[r2SCAN+rVV10] mitrofanovite Pt3Te4 (R-3m, #166): elastic constant (C11) = 161 GPa, elastic constant (C12) = 64.4 GPa, elastic constant (C13) = 39.4 GPa, elastic constant (C33) = 62.0 GPa, elastic constant (C44) = 34.8 GPa, elastic constant (C14) = 18.9 GPa
[r²SCAN] TiTaNb3 (C2/m): elastic constant (C11) = 236 GPa, elastic constant (C12) = 137 GPa, elastic constant (C13) = 134 GPa, elastic constant (C22) = 223 GPa, elastic constant (C23) = 138 GPa, elastic constant (C33) = 224 GPa
[r²SCAN] As3Ga4P (P-43m, #215): elastic constant (C11) = 123 GPa, elastic constant (C12) = 52.6 GPa, elastic constant (C44) = 63.3 GPa
[r²SCAN] Ag3La2Zn (Pmm2, #25): elastic constant (C11) = 54.4 GPa, elastic constant (C12) = 43.4 GPa, elastic constant (C13) = 47.3 GPa, elastic constant (C22) = 110 GPa, elastic constant (C23) = 66.8 GPa, elastic constant (C33) = 108 GPa
[r²SCAN] Bi3Br2LiO4 (Amm2, #38): elastic constant (C11) = 150 GPa, elastic constant (C12) = 23.7 GPa, elastic constant (C13) = 20.6 GPa, elastic constant (C22) = 151 GPa, elastic constant (C23) = 21.7 GPa, elastic constant (C33) = 50.9 GPa
[r²SCAN] Ni5V3 (Cmmm, #65): elastic constant (C44) = 141 GPa, elastic constant (C55) = 136 GPa, elastic constant (C66) = 120 GPa
[r2SCAN+rVV10] Cl8H2NaRu (C2/m, #12): elastic constant (C46) = -0.6 GPa
[r²SCAN] Al2Ni3Pt4 (C2/m, #12): elastic constant (C11) = 305 GPa, elastic constant (C12) = 192 GPa, elastic constant (C13) = 155 GPa, elastic constant (C22) = 301 GPa, elastic constant (C23) = 168 GPa, elastic constant (C33) = 332 GPa